1. InB5N6 [R32]: PBE+D3(BJ) volume 10 Å³/atom